PET-OMat-S (machine-learned potential) gives the Ir-Co-Pd-Al compound Ir$_{2}$Co$_{2}$PdAl$_{5}$ [C2/m] a lowest optical-branch frequency at the BZ center (negative for an imaginary mode) of 112.8 cm^-1. SevenNet-0 (machine-learned potential) gives Ga$_{2}$Si$_{2}$Se$_{7}$ [C2/m] a lowest optical-branch frequency at the BZ center (negative for an imaginary mode) of -47.06 cm^-1. PET-MAD-S 1.6 (machine-learned potential) predicts that K$_{4}$Na$_{2}$AsBi [P$\bar{6}$m2] has a lowest optical-branch frequency at the BZ center (negative for an imaginary mode) of 43.73 cm^-1. Stillinger-Weber (force field) gives Cd3HgS2Te2 [Pm] a lowest optical-branch frequency at the BZ center (negative for an imaginary mode) of 44.35 cm^-1. DFT-PBEsol gives Cs$_{2}$CuAuCl$_{2}$Br$_{4}$ [I4/mmm] a lowest optical-branch frequency at the BZ center (negative for an imaginary mode) of 25.45 cm^-1. DFT-PBEsol predicts that Ga$_{2}$AlPAs$_{2}$ [Imm2] (-3% biaxial strain in the (010) plane) has a lowest optical-branch frequency at the BZ center (negative for an imaginary mode) of 69.44 cm^-1. SevenNet-l3i5 (machine-learned potential) gives Fe$_{8}$Co$_{4}$SnGe$_{3}$ (iron cobalt tin germanide) [P$\bar{4}$3m] a lowest optical-branch frequency at the BZ center (negative for an imaginary mode) of 63.54 cm^-1. PET-OMAD-S (machine-learned potential) gives Cu$_{2}$HfS$_{2}$Se [C2/m] a lowest optical-branch frequency at the BZ center (negative for an imaginary mode) of 48.23 cm^-1.